First-principles data

a shorted capacitor of polar (Pca21) Hf0.5Zr0.5O2 (001) between Mo(110) electrodes, 8 cation planes thick, ordered alloy, bcc Mo strained to fit the film, abrupt single-domain model, polarization counted from cubic fluorite, with Ta in place of all the outermost cations and 1/2 O added for each outermost cation at its top interface, polarized toward the top interface | TASK on r2SCAN+rVV10 geometries (remark: not checked against measurements) | change in electron barrier height at the top interface relative to the stoichiometric interface: -0.13 eV
a shorted capacitor of wurtzite AlN (0001) between Pt(111) electrodes, 8 cation planes thick, fcc Pt strained to fit the film, abrupt single-domain model, with 1/3 N added for each outermost cation at its top interface, polarized toward the top interface | r2SCAN+rVV10 (remark: not checked against measurements; an electrode reconstructed; an electrode reconstructed in the reference capacitor) | change in electron barrier height at the top interface relative to the stoichiometric interface: -0.45 eV
polar Pca2_1 HfO2(001) slab between the (110) faces of two molybdenum electrodes shorted together, 8 cation planes thick, bcc Mo strained to fit the film, abrupt single-domain model, polarization counted from cubic fluorite, with 1 O removed for each outermost cation at its top interface, polarized away from the top interface | LDA on r2SCAN+rVV10 geometries (remark: not checked against measurements) | change in electron barrier height at the top interface relative to the stoichiometric interface: -0.26 eV